Mo2 N6 Ta3 W1 (P3)
functional: DFT-PBE
remark: doubtful: it includes the strain energy of another functional's geometry
ΔE_mix vs. P-6 TaMoN2 and P-6 TaWN2: 1.031 meV per atom